{"compound": "V4Pd", "space_group": "Fmmm", "method": "MEAM (force field)", "incompressibility [GPa]": 170}
{"compound": "Ba2AgCu", "space_group": "P-1", "system": "neutral point defect C_i, 32 atoms per supercell", "method": "r²SCAN", "DOS within ~0.4 eV of EF [states/eV per atom]": 0.690}
{"compound": "Rb2NiCl5 (100) surface", "space_group": "I4mm", "system": "7.0-Å-thick slab", "method": "HSE06", "⟨dNN⟩ [Å]": 2.511, "z_max − z_min of the slab's atomic positions [Å]": 6.351, "closest atom–atom distance [Å]": 2.195}
{"compound": "Sc3ZrPd12", "space_group": "P4/mmm", "system": "point defect Ti_Sc (site 2 of 2), 1/6 substitution", "method": "PET-OMAD-S (machine-learned potential)", "ΔE_sub [eV]": 0.7}
{"compound": "Ca2BN2Cl (001) surface", "space_group": "Pnma", "system": "13.4-Å-thick slab", "method": "optB88-vdW", "remark": "doubtful: it includes the strain energy of another functional's geometry", "specific surface energy [J/m²]": 1.9}
{"compound": "MgIn12Sn3", "space_group": "P4/mmm", "method": "SG4", "DOS within ~0.4 eV of EF [states/eV per atom]": 0.453}
{"compound": "LaY3Te4", "space_group": "Cmmm", "method": "PBEsol", "DOS within ~0.4 eV of EF [states/eV per atom]": 0.613}
{"compound": "La3Pd2NiSn3", "space_group": "P31m", "system": "Al substituting for Sn, 1 in 9", "method": "N12", "DOS within ~0.4 eV of EF [states/eV per atom]": 0.484}
{"compound": "InGa5AlAs7", "space_group": "R3m", "system": "neutral point defect v_As (site 4 of 7), 42-atom simulation cell, with respect to the elemental phases", "method": "r²SCAN", "remark": "doubtful: the cells may differ in a second way, such as a distortion that only some of them made, so their differences needn't come from the stated change", "defect formation enthalpy ΔHf [eV]": 3.5}
{"compound": "Sc4IrCu2Zn", "space_group": "R-3m", "method": "rev-vdW-DF2", "DOS within ~0.2 eV of EF [states/eV per atom]": 0.695}
{"compound": "Ta6Mo (101) surface", "space_group": "I4/mmm", "system": "9.6-Å-thick slab", "method": "PBEsol", "specific surface energy [J/m²]": 3.0}
{"compound": "Nb2Pd (100) surface", "space_group": "Fmmm", "system": "5.4-Å-thick slab", "method": "vdW-DF2", "remark": "doubtful: it includes the strain energy of another functional's geometry", "specific surface energy [J/m²]": 1.8}